First-principles data

Formula & Symmetry & experimental value & Functional & Result \\
\hline
SnMgAsP & R3m & - & DFT (r2SCAN) & computed band gap 0.00 eV \\
copper mercury oxide CuHg$_{3}$O$_{4}$ & C2/c & - & r²SCAN+U & bulk modulus 50 GPa \\
Rh2O3(II)-type iron(III) oxide & Pbcn & Fe2O3 (hematite, R-3c): shear modulus = 94 GPa, Young's modulus = 275 GPa & r²SCAN+U & shear modulus 96 GPa; Young's modulus 250 GPa \\
iron(II) aluminate & I4$_{1}$/amd & - & r²SCAN+U & computed band gap 2.80 eV \\
LaErSc2O6 & Pmc21 & - & DFT (r2SCAN) & bulk modulus 173 GPa \\
Ca2Pb & Pnma & - & r²SCAN+rVV10 & shear modulus 18 GPa; Young's modulus 46 GPa \\
intermetallic YSc$_{3}$ & Cmcm & - & DFT (PBEsol) & shear modulus 27 GPa; Young's modulus 69 GPa \\
(010)-oriented mercuric sulfide surface & C2/c & - & DFT (r2SCAN) & surface energy 0.19 J/m² \\